HSE predicts that Zn4KP3 (R-3m) has a computed band gap of 1.20 eV.
HSE gives AlGaS2 (P3m1) a computed band gap of 2.14 eV.
HSE gives KHCO3 (P1) a computed band gap of 6.89 eV.
G0W0 with spin-orbit coupling predicts that RbBr3 (Cmc2_1) has a computed band gap of 4.46 eV.